Calculated properties

compound, symmetry, method, elastic constant (C11) [GPa], elastic constant (C12) [GPa], elastic constant (C13) [GPa], elastic constant (C33) [GPa], elastic constant (C44) [GPa]
CaLa2Ag6, P6/mmm, r2SCAN, 97.6, 74.9, 40.7, 47.9, 16.3